DFT results

PBEsol predicts that Ti4PbSiC2 in P-6m2 has an elastic stiffness coefficient c33 of 285.1 GPa, an elastic stiffness coefficient c44 of 107.0 GPa, an isotropic Poisson ratio (VRH) of 0.222, a speed of sound (longitudinal, polycrystalline) of 6.605 km/s, a polycrystalline shear wave velocity of 3.947 km/s and a Debye temperature derived from elastic moduli of 541.2 K.